DFT results

Compound; System; Theory; Remark; Quadrupole coupling C_Q of ⁶⁷Zn [MHz]
InGaZnO4 with an amorphous structure; "Zn atom (bonded to 4 O; 3.82 Å from the defect) at an O vacancy (charge 0; the missing O was bonded to 1 In, 1 Ga and 2 Zn; nearest metals Ga at 1.5 Å, Zn at 1.7 Å, In at 2.3 Å, Zn at 2.6 Å and Zn at 3.3 Å)"; HSE06 on r2SCAN geometries; "such values missed their lab check; a learned potential made the glass"; 23.0